{"formula": "protolytic elimination of HCl from Pt(CH₃O)Cl(CO)₂ + CH₃OH to form Pt(CH₃O)₂(CO)₂ in the gas phase", "xc": "transition-state theory with Eckart tunneling on PBE0-D3(BJ)//ωB97X-D3(BJ)", "remark": "the same calculation in ωB97M-V missed its lab check on rates; a lower saddle may exist", "log10 rate constant (cm3 molecule-1 s-1, 100 °C, high-P limit)": -22.7, "log10 rate constant (cm3 molecule-1 s-1, 200 °C, high-P limit)": -20.9, "log10 rate constant (cm3 molecule-1 s-1, 300 °C, high-P limit)": -19.8, "log10 rate constant (cm3 molecule-1 s-1, 400 °C, high-P limit)": -19.0}
{"formula": "gas-phase ligand-exchange reaction TiBr₄ + Ga(CH₃)₃ → Ti(CH₃)Br₃ + Ga(CH₃)₂Br", "xc": "transition-state theory with Eckart tunneling on PW6B95-D3(BJ)//ωB97X-D3(BJ)", "remark": "not checked against measurements", "log10 rate constant (cm3 molecule-1 s-1, 100 °C, high-P limit)": -16.2, "log10 rate constant (cm3 molecule-1 s-1, 200 °C, high-P limit)": -15.9, "log10 rate constant (cm3 molecule-1 s-1, 300 °C, high-P limit)": -15.7, "log10 rate constant (cm3 molecule-1 s-1, 400 °C, high-P limit)": -15.6}
{"formula": "the gas-phase reaction RuCp2 + SiCl(OSiH3)3 → RuCpCl + Si(OSiH3)3(cyclo[CHCHCHCHCH])", "case": "second reactant: a molecular model of a chloride; surface modeled: silica", "xc": "transition-state theory with Eckart tunneling on PBE0-D3(BJ)//ωB97X-D3(BJ)", "remark": "not checked against measurements", "log10 rate constant (cm3 molecule-1 s-1, 100 °C, high-P limit)": -47.2, "log10 rate constant (cm3 molecule-1 s-1, 200 °C, high-P limit)": -40.7, "log10 rate constant (cm3 molecule-1 s-1, 300 °C, high-P limit)": -36.3, "log10 rate constant (cm3 molecule-1 s-1, 400 °C, high-P limit)": -33.2}
{"formula": "oxidative addition of HBr to Rh(C₂H₄)₂(acac) in the gas phase, giving RhH(C₂H₄)₂(acac)Br", "case": "acac: acetylacetonate", "xc": "transition-state theory with Eckart tunneling on PW6B95-D3(BJ)//ωB97X-D3(BJ)", "remark": "the same calculation in ωB97M-V missed its lab check on rates; part of the path wasn't followed, so the barrier may be higher; may be far slower at low pressure", "log10 rate constant (cm3 molecule-1 s-1, 100 °C, high-P limit)": -18.7, "log10 rate constant (cm3 molecule-1 s-1, 200 °C, high-P limit)": -17.5, "log10 rate constant (cm3 molecule-1 s-1, 300 °C, high-P limit)": -16.8, "log10 rate constant (cm3 molecule-1 s-1, 400 °C, high-P limit)": -16.2}
{"formula": "protolytic elimination of HCl from WO(CH₃O)Cl₃ + CH₃OH to form WO(CH₃O)₂Cl₂ in the gas phase", "xc": "transition-state theory with Eckart tunneling on PW6B95-D3(BJ)//ωB97X-D3(BJ)", "remark": "the same calculation in ωB97M-V missed its lab check on rates; overstated, as the saddle lies below the reactants", "log10 rate constant (cm3 molecule-1 s-1, 100 °C, high-P limit)": -14.3, "log10 rate constant (cm3 molecule-1 s-1, 200 °C, high-P limit)": -14.4, "log10 rate constant (cm3 molecule-1 s-1, 300 °C, high-P limit)": -14.4, "log10 rate constant (cm3 molecule-1 s-1, 400 °C, high-P limit)": -14.3}
{"formula": "protolytic elimination of HF from W(CH₃O)F₅ + CH₃OH to form W(CH₃O)₂F₄ in the gas phase", "xc": "transition-state theory with Eckart tunneling on ωB97M-V//ωB97X-D3(BJ)", "remark": "this method missed its lab check on rates", "log10 rate constant (cm3 molecule-1 s-1, 100 °C, high-P limit)": -23.1, "log10 rate constant (cm3 molecule-1 s-1, 200 °C, high-P limit)": -21.4, "log10 rate constant (cm3 molecule-1 s-1, 300 °C, high-P limit)": -20.4, "log10 rate constant (cm3 molecule-1 s-1, 400 °C, high-P limit)": -19.6}
{"formula": "gas-phase reaction of Al(N(CH₃)₂)3 with N₂H₄ to form Al(N(CH₃)₂)2(NH₂NH) and HN(CH₃)₂", "xc": "transition-state theory with Eckart tunneling on PBE0-D3(BJ)//ωB97X-D3(BJ)", "remark": "the same calculation in ωB97M-V missed its lab check on rates; a lower saddle may exist; overstated, as the saddle lies below the reactants", "log10 rate constant (cm3 molecule-1 s-1, 100 °C, high-P limit)": -10.0, "log10 rate constant (cm3 molecule-1 s-1, 200 °C, high-P limit)": -10.7, "log10 rate constant (cm3 molecule-1 s-1, 300 °C, high-P limit)": -11.3, "log10 rate constant (cm3 molecule-1 s-1, 400 °C, high-P limit)": -11.6}
{"formula": "gas-phase oxidative addition Ru(cymene) + HF → RuH(cymene)F", "case": "cymene: p-cymene", "xc": "transition-state theory with Eckart tunneling on ωB97M-V//ωB97X-D3(BJ) (ωB97X-V for some structures)", "remark": "this method missed its lab check on rates; needs a change of spin, so may be far slower; may be far slower at low pressure", "triplet-channel log₁₀[k∞(100 °C)/(cm³ molecule⁻¹ s⁻¹)]": -16.5, "triplet-channel log₁₀[k∞(200 °C)/(cm³ molecule⁻¹ s⁻¹)]": -15.7, "triplet-channel log₁₀[k∞(300 °C)/(cm³ molecule⁻¹ s⁻¹)]": -15.1, "triplet-channel log₁₀[k∞(400 °C)/(cm³ molecule⁻¹ s⁻¹)]": -14.7}
{"formula": "gas-phase protolysis SiI(CH₃)₂(N(CH₃)₂) + HI → SiI₂(CH₃)(N(CH₃)₂) + CH₄", "xc": "transition-state theory with Eckart tunneling on r2SCAN-D4//ωB97X-D3(BJ)", "remark": "the same calculation in ωB97M-V missed its lab check on rates", "log10 rate constant (cm3 molecule-1 s-1, 100 °C, high-P limit)": -36.1, "log10 rate constant (cm3 molecule-1 s-1, 200 °C, high-P limit)": -31.4, "log10 rate constant (cm3 molecule-1 s-1, 300 °C, high-P limit)": -28.3, "log10 rate constant (cm3 molecule-1 s-1, 400 °C, high-P limit)": -26.1}
{"formula": "gas-phase ligand-exchange reaction Ti(CH₃)Cl₃ + BCl₃ → TiCl₄ + BCl₂CH₃", "xc": "transition-state theory with Eckart tunneling on r2SCAN-D4//ωB97X-D3(BJ)", "remark": "not checked against measurements", "log10 rate constant (cm3 molecule-1 s-1, 100 °C, high-P limit)": -25.8, "log10 rate constant (cm3 molecule-1 s-1, 200 °C, high-P limit)": -23.6, "log10 rate constant (cm3 molecule-1 s-1, 300 °C, high-P limit)": -22.2, "log10 rate constant (cm3 molecule-1 s-1, 400 °C, high-P limit)": -21.1}
{"formula": "gas-phase abstraction from CoH(PF₃)₄ by atomic hydrogen to form Co(PF₃)₄ and H₂", "xc": "transition-state theory with Eckart tunneling on r2SCAN-D4//ωB97X-D3(BJ)", "remark": "not checked against measurements; in ωB97M-V at 300 °C it's limited by collisions, so only an upper bound; part of the path wasn't followed, so the barrier may be higher; overstated, as the saddle lies below the reactants", "log10 rate constant (cm3 molecule-1 s-1, 100 °C, high-P limit)": -8.7, "log10 rate constant (cm3 molecule-1 s-1, 200 °C, high-P limit)": -8.6, "log10 rate constant (cm3 molecule-1 s-1, 300 °C, high-P limit)": -8.6, "log10 rate constant (cm3 molecule-1 s-1, 400 °C, high-P limit)": -8.5}
{"formula": "gas-phase reaction Ru(C2H5)Cp(CO)2 + SiCl(OSiH3)3 → Ru(C2H5)Cl(CO)2 + Si(OSiH3)3(cyclo[CHCHCHCHCH])", "case": "second reactant: a molecular model of a chloride; surface modeled: silica", "xc": "transition-state theory with Eckart tunneling on PBE0-D3(BJ)//ωB97X-D3(BJ)", "remark": "not checked against measurements", "log10 rate constant (cm3 molecule-1 s-1, 100 °C, high-P limit)": -47.0, "log10 rate constant (cm3 molecule-1 s-1, 200 °C, high-P limit)": -40.8, "log10 rate constant (cm3 molecule-1 s-1, 300 °C, high-P limit)": -36.7, "log10 rate constant (cm3 molecule-1 s-1, 400 °C, high-P limit)": -33.8}